Computed values

Formula & Space group & Case & Method & Remark & A$_{iso}$(³¹P) [MHz] & ³¹P dipolar HFC A$_{dip}$ (A∥ = A$_{iso}$ + 2A_dip) [MHz] \\
\hline
zinc-blende GaP & F-43m & Cd on Ga's site next to a vacancy of P, charge +1, spin 1/2, about Cs symmetry, nucleus: P with 4 Ga at 2.36 to 2.37 Å, 5.8 Å from the atom with the most spin, mean of 2 alike & DD-PBE0 on HSE06 geometries & this charge is never the stable one; the isotropic part lacks core polarization & 14.6 & 1.70 \\